Calculated properties

[DFT-LDA] cubic SrAg₅ intermetallic (F-43m), at a pressure of 2 GPa (remark: without LO-TO splitting): top zone-centre optical mode = 274 cm^-1
[HSE] tetragonal CaPdAlSi₂ (calcium palladium aluminum silicide) (I-4m2) (remark: without LO-TO splitting): top zone-centre optical mode = 449 cm^-1
[GGA-PBEsol] tetragonal LuAu₂In₂ intermetallic (I4/mmm) (remark: without LO-TO splitting): top zone-centre optical mode = 182 cm^-1
[MACE-MPA-0 (machine-learned potential)] tetragonal Ir₂PdGa₃ intermetallic (P4/mmm) (remark: without LO-TO splitting): top zone-centre optical mode = 207 cm^-1